First-principles data

1. SnTi2 (space group P6_3/mmc, no. 194): r2SCAN meta-GGA formation energy -0.38 eV atom⁻¹